Calculated properties

We ran rev-vdW-DF2 on breakdown of Ru(C2H4)F4 already adsorbed on Al/Ru-terminated RuAl(110) into RuF4* and C2H4* (remark: this method missed its lab check; only an estimate, as no saddle converged) and found that its activation barrier from the adsorbed reactant is 0.64 eV.
We ran r2SCAN on r2SCAN+rVV10 geometries on a surface Zn atom (bonded to 2 F and O, and to Cl of the adsorbate; 1.3 Å below the adsorbate-free surface's top heavy atom) beside reacted BCl3 (split into BCl2 (on O) and Cl (on Zn)) on fluorinated wurtzite ZnO(10-10) (F coverage 11.9 nm⁻²) (surface coverage 0.75 nm⁻²) (remark: the surface is metastable, as it has a lower form; other products may be lower) and found that its Bader charge of Zn (ground state) is 1.41 e and its Bader charge of Zn (with the core hole, counting its charge) is 2.01 e.
When a surface O atom (bonded to 2 Hf, and to W of the adsorbate; 0.2 Å below the adsorbate-free surface's top heavy atom) beside reacted WF6 (split into F5H2NW (with NH2 from the slab, on Hf and O) and F (on Hf)) on aminated m-HfO2(001) with 3.8 bridging NH2/nm² and 3.8 bridging OH/nm² (surface coverage 0.95 nm⁻²) is calculated with r2SCAN+rVV10 (remark: the surface is metastable, as it has a lower form; other products may be lower), the shortest bond length O-Hf is 2.10 Å, the longest bond length O-Hf is 2.13 Å and the bond length O-W (to the adsorbate) is 1.99 Å.
When an extra rhodium atom in sp² amorphous BN (charge state -1, EF at midgap, averaged over the lowest-energy site of each cell) is calculated with r2SCAN+rVV10 on r2SCAN geometries (remark: not checked against measurements; the glass is a bond-switching model; the glass settled further in some cells), the solution energy (against bulk Rh) is 1.37 eV and the solution energy (against a free Rh atom) is -4.42 eV.